Simulation summary

## Y2Ga2Se [R-3m]
LDA results
atomic volume: 21.0 A^3/atom

## triclinic MnGa₂S₂Se₂ [P1]
PBEsol results
atomic volume: 22.6 A^3/atom